Computed values

| Compound | Space group | Functional | Hull distance [meV per atom] | Volumetric mass density [g cm⁻³] |
|---|---|---|---|---|
| Sc2VO5 | Pna21 | r2SCAN+U | 32 | 4.16 |